Within DFT (LDA), a (010)-oriented surface of WNbCN (Cm, monoclinic) (slab thickness = 5.8 Å) is found to have a mean nearest-neighbour distance of 2.067 angstrom, a vertical distance between the film's topmost and bottommost nuclei of 4.280 angstrom and a shortest interatomic contact of 1.983 angstrom.
The (101) surface of RuNiSi4 (P4/mmm) (12.8 Å film) was studied in DFT-PBE, where its mean nearest-neighbour distance equals 2.329 angstrom, its vertical distance between the film's topmost and bottommost nuclei equals 10.83 angstrom and its shortest interatomic contact equals 2.279 angstrom.
Within DFT-PBE, a (010)-oriented surface of ordered Mg0.25Zn0.75O (Amm2, orthorhombic) (slab thickness = 11.9 Å) is found to have a mean nearest-neighbour distance of 1.932 angstrom, a vertical distance between the film's topmost and bottommost nuclei of 10.89 angstrom and a shortest interatomic contact of 1.868 angstrom.
Within DFT-PBE, a (10-10)-oriented surface of delta′-niobium nitride (slab thickness = 5.2 Å) is found to have a mean nearest-neighbour distance of 2.132 angstrom, a vertical distance between the film's topmost and bottommost nuclei of 3.781 angstrom and a shortest interatomic contact of 2.116 angstrom.
A (11-20)-oriented surface of Mg2PCl (P-6m2, hexagonal) (slab thickness = 6.7 Å) was studied in DFT (r2SCAN), where its mean nearest-neighbour distance equals 2.531 angstrom, its vertical distance between the film's topmost and bottommost nuclei equals 4.748 angstrom and its shortest interatomic contact equals 2.439 angstrom.
A (100)-oriented surface of In2PBr (Pmn21, orthorhombic) (slab thickness = 4.1 Å) was studied in DFT-PBEsol, where its mean nearest-neighbour distance equals 2.634 angstrom, its vertical distance between the film's topmost and bottommost nuclei equals 3.201 angstrom and its shortest interatomic contact equals 2.502 angstrom.
The (010) surface of Ge2SeTe (Cm) (6.1 Å film) was studied in DFT (r2SCAN), where its mean nearest-neighbour distance equals 2.537 angstrom, its vertical distance between the film's topmost and bottommost nuclei equals 4.141 angstrom and its shortest interatomic contact equals 2.313 angstrom.
A (11-20)-oriented surface of TaHfN2 (P-6m2, hexagonal) (slab thickness = 4.5 Å) was studied in DFT-PBEsol, where its mean nearest-neighbour distance equals 2.037 angstrom, its vertical distance between the film's topmost and bottommost nuclei equals 2.942 angstrom and its shortest interatomic contact equals 1.978 angstrom.